Calculated properties

When a (1 1 0) slab of CdAs2 (cadmium arsenide) (space group I4_122) (a half-occupied layer of Cd termination above 2 As) is calculated with r²SCAN+rVV10, the tensile surface stress averaged over directions is -0.6 N/m. We ran r²SCAN with HSE06 band edges on Al replacing Hf in Hf2ON2 (space group I4/mmm) (remark: further charges may be stable) and found that its unpaired electrons (charge 0) is 1 and its unpaired electrons (charge -1) is 0.00. We ran DFT-HSE06 on O replacing N in BN (space group F-43m) (remark: further charges may be stable) and found that its transition level above valence band (+1/0) is 5.49 eV and its transition level below conduction band (+1/0) is 0.31 eV. In the lab, BN (h-BN, P63/mmc) shows a defect level below the conduction band of 0.6 eV (for O, donor, O on N site). In the lab, BN (hexagonal, P63/mmc) shows a defect level below the conduction band of 0.56 eV (for O, donor, O on N site, temperature-dependent resistivity). When interstitial O in Sr4Ta2O9 (space group P63/m) is calculated with r²SCAN with HSE06 band edges (remark: further charges may be stable), the unpaired electrons (charge 0) is 0.00, the unpaired electrons (charge -1) is 1 and the unpaired electrons (charge -2) is 0.00. When the (101) surface of Cr3Al4 (space group I4/mmm) (ending in Al over Cr and Al) is calculated with DFT-r2SCAN, the tensile surface stress averaged over directions is 1.4 N/m. We ran DFT-r2SCAN on the (101) surface of NdRh2B2C (space group I4/mmm) (ending in Rh over B) and found that its work function is 4.65 eV. When the H interstitial in CsNaTe (cesium sodium telluride) (space group P4/nmm) is calculated with DD-RSH-CAM, the transition level above valence band (+1/-1) is 2.05 eV and the transition level below conduction band (+1/-1) is 1.77 eV. When a (0 0 1) slab of MnIr6Al5 intermetallic (space group Cmmm) (MnAl2 termination above 3 Ir) is calculated with DFT-r2SCAN, the work function is 3.84 eV. We ran DFT-r2SCAN on the (100) surface of Ca3Zn4Si4 (space group Immm) (ending in Ca3Zn4Si4 over Ca3Zn4Si4) and found that its surface energy is 1.19 J/m². We ran r²SCAN+rVV10 on a (1 0 1) slab of MgIn2SnAs4 (magnesium indium tin arsenide) (space group I-42m) (a half-occupied layer of Mg termination above As) and found that its mean surface energy is 0.95 J/m², its filled surface states above valence top is 0.66 eV and its mean tensile surface stress averaged over directions is 0.3 N/m. We ran r²SCAN with HSE06 band edges on a vacant Sb site in ullmannite-type IrSbSe (space group P2_13) (under the most favorable growth conditions for the defect) (remark: further charges may be stable) and found that its formation energy with Fermi level in mid gap is 3.67 eV. We ran DFT-r2SCAN on a (1 0 1)-oriented alpha″-Fe8N surface (a half-occupied layer of N termination above 3 Fe) and found that its work function is 5.02 eV. We ran DFT-HSE06 on N replacing O in CeHf3O8 (cerium hafnium oxide) (space group P-1) (on the 2i (0.01, 0.48, 0.12) site) and found that its transition level above valence band (+3/+2) is 1.44 eV and its transition level below conduction band (+3/+2) is 2.48 eV. When Li8NbO6 (lithium niobium oxide) (space group P-1) is calculated with DFT-r2SCAN, the nearest neighbours (Li–O) is 1.86 Å and the nearest neighbours (Nb–O) is 2.01 Å. When a (1 1 0)-oriented chalcopyrite TlCuS2 surface (S termination above TlCu) is calculated with DFT-r2SCAN, the outer atoms move out from slab middle (S) is -0.04 Å. We ran DFT-HSE06 on a (1 0 -1) slab of MgVN2 (magnesium vanadium nitride) (space group P2/c) (MgVN2 termination above MgVN2, from the bulk band edges) and found that its electron affinity is 2.70 eV.